Compound & Symmetry & Case & Theory & Remark & Mean transverse strain [%] \\
\hline
ordered Mg₁.₅Zn₀.₅SnO₄ & R-3m & [0001] axis strained uniaxially by +1.6% & DFT (PBEsol) & - & -0.398 \\
scandium copper sulfide ScCuS₂ & P3m1 & [0001] axis strained uniaxially by -0.8% & DFT (PBEsol) & - & 0.216 \\
HfZrO4 & P-4m2 & -0.5% uniaxial strain along [001] & DFT (PBE) & - & 0.049 \\
γ-H₂CdO₂ & - & [100] axis strained uniaxially by +1% & DFT (PBEsol) & - & -0.365 \\
potassium mercury antimonide KHgSb & P6₃/mmc & [1-100] axis strained uniaxially by -3% & DFT (PBEsol) & - & 1.237 \\
Mo₅Si₃ (pentamolybdenum trisilicide) & P6₃/mcm & [0001] axis strained uniaxially by -1% & r2SCAN meta-GGA & - & 0.264 \\
Al-Cu compound AlCu & P4/mmm & [110] axis strained uniaxially by -2.25% & DFT (PBEsol) & - & 0.829 \\
PbHfO₃ (lead hafnate) & P4mm & [001] axis strained uniaxially by -1.6% & DFT (PBEsol) & - & 0.449 \\
ordered In₀.₅Al₀.₅P & P-4m2 & [110] axis strained uniaxially by +0.5% & DFT (PBE) & - & -0.169 \\
TiWCN & P3m1 & [0001] axis strained uniaxially by -1% & DFT (PBEsol) & - & 0.131 \\
InGa2N3 & P63mc & +3% uniaxial strain along [11-20] & r2SCAN meta-GGA & - & -0.796 \\
A-site-ordered spinel CuGaCr₄S₈ & - & [111] axis strained uniaxially by -1% & DFT (PBE) & doubtful & 0.231 \\